Computed values

With DD-RSH-CAM, we obtain for substitutional gadolinium on the gallium site (Gd<sub>Ga</sub>) in gallium antimonide a single stable charge state of the dopant of 0.00 e.
Calculations on As on P's site in Ga3AlP4 [P-43m] (an ordered alloy) with r2SCAN with HSE06 band edges yield a single stable charge state of the dopant of 0.00 e.